Computed values

Within optB88-vdW//rev-vdW-DF2, the reaction Ru(dmbd)(CO)3* → Ru(CH3C(CH2)C(CH2)CH2)(CO)3* + H* on Ru(10-15) precovered with 5.9 O per nm² (1.69 nm² cell, dmbd: 2,3-dimethylbutadiene) (remark: the same calculation in rev-vdW-DF2 missed its lab check on clean surfaces' barriers; the barrier may be too high, as the path starts above the reactants' lowest state; the layer rearranges into a higher form than its reference, and a lower one may exist; the search may have missed a lower arrangement of the layer; the clean surface was searched harder than the layer; it binds differently on the clean surface) is found to have a coverage-induced shift of the transition-state energy from its clean-surface value, both relative to the gas phase of 2.28 eV.